First-principles data

At the r²SCAN+U level, monoclinic NaFeV<sub>2</sub>O<sub>7</sub> (C2, #5) shows a mean electron mass of 6.20 m_e.